Calculations on Sn2CoFeCu (space group Pmma, no. 51) with PBEsol yield a Hill-averaged Poisson ratio of 0.283, a longitudinal sound speed in the polycrystalline material of 4.991 km/s, a vt (polycrystal) of 2.746 km/s and an elastic-constant Debye temperature TD of 369.1 K. With PBEsol, we obtain for L12 CuPd3 a Hill-averaged Poisson ratio of 0.351, a longitudinal sound speed in the polycrystalline material of 4.953 km/s, a vt (polycrystal) of 2.372 km/s and an elastic-constant Debye temperature TD of 331.0 K. With PBEsol, we obtain for CuZr4Se4S4 (space group F-43m, no. 216) a Hill-averaged Poisson ratio of 0.303, a longitudinal sound speed in the polycrystalline material of 4.616 km/s, a vt (polycrystal) of 2.455 km/s and an elastic-constant Debye temperature TD of 293.3 K. Calculations on In4V (space group Im-3m, no. 229) with MACE-MPA-0 (machine-learned potential) yield a Hill-averaged Poisson ratio of 0.256, a longitudinal sound speed in the polycrystalline material of 3.750 km/s, a vt (polycrystal) of 2.147 km/s and an elastic-constant Debye temperature TD of 242.7 K. With LDA, we obtain for In2Ir (space group Fm-3m, no. 225) a Hill-averaged Poisson ratio of 0.384, a longitudinal sound speed in the polycrystalline material of 3.962 km/s, a vt (polycrystal) of 1.720 km/s and an elastic-constant Debye temperature TD of 210.3 K. With HSE06, we obtain for TaRhNi4 (space group F-43m) a Hill-averaged Poisson ratio of 0.309, a longitudinal sound speed in the polycrystalline material of 5.793 km/s, a vt (polycrystal) of 3.045 km/s and an elastic-constant Debye temperature TD of 444.7 K. With PBEsol, we obtain for Ni4Co4FeMn (space group Pmm2, no. 25) (remark: doubtful) a Hill-averaged Poisson ratio of 0.263, a longitudinal sound speed in the polycrystalline material of 6.489 km/s, a vt (polycrystal) of 3.682 km/s and an elastic-constant Debye temperature TD of 557.9 K. Calculations on double perovskite MoNiBa2O6 with r²SCAN+rVV10 yield a Hill-averaged Poisson ratio of 0.275, a longitudinal sound speed in the polycrystalline material of 6.175 km/s, a vt (polycrystal) of 3.443 km/s and an elastic-constant Debye temperature TD of 486.6 K. Calculations on Al2Ge2O7 (space group Fd-3m, no. 227) with MACE-MPA-0 (machine-learned potential) yield a Hill-averaged Poisson ratio of 0.331, a longitudinal sound speed in the polycrystalline material of 8.095 km/s, a vt (polycrystal) of 4.067 km/s and an elastic-constant Debye temperature TD of 643.0 K. With PBEsol, we obtain for PbY3C (space group Pm-3m, no. 221) a Hill-averaged Poisson ratio of 0.198, a longitudinal sound speed in the polycrystalline material of 4.908 km/s, a vt (polycrystal) of 3.013 km/s and an elastic-constant Debye temperature TD of 348.6 K. Calculations on Cu4RhTa (space group F-43m, no. 216) with PBEsol yield a Hill-averaged Poisson ratio of 0.316. With PBEsol, we obtain for NiCo5V2 (space group I4/mmm, no. 139) a Hill-averaged Poisson ratio of 0.254, a longitudinal sound speed in the polycrystalline material of 7.208 km/s, a vt (polycrystal) of 4.140 km/s and an elastic-constant Debye temperature TD of 625.6 K.